First-principles data

formula; symmetry; case; functional; remark; result; experimental value
Ba2KNb2O9Ru; P63/mmc; -; DFT (r2SCAN); -; formation energy -2.72 eV per atom; -
LiBa3RuMoO9; P-3m1; -; r2SCAN+U+rVV10; -; volume 13.7 Å³ per atom; -
Lu2O5Zr; P21/c; -; DFT (r2SCAN); -; calculated least direct gap 4.34 eV; -
F6HgPb2; Cmce; (131) face; DFT (r2SCAN); -; surface energy 0.30 J/m²; -
Fe3GaO9Rh2; P63/mcm; -; r2SCAN+U; the magnetic order is undecided; "largest atomic moment 3.77 μB; magnetisation 0.36 T; lead of parallel spins over the best other order -276 meV per magnetic atom"; -
O4SnZn2; C2/m; -; r2SCAN+rVV10; -; "density 6.15 g/cm³; cohesive energy 4.36 eV/atom"; O4SnZn2 (spinel, Fd-3m): density = 6.393 g/cm³ (X-ray density)
S5Si2; Cmcm; -; r2SCAN+rVV10; -; formation energy -0.53 eV per atom; -
Ga3Mg4Mn3; P63/mmc; -; DFT (r2SCAN); -; formation energy -0.17 eV per atom; -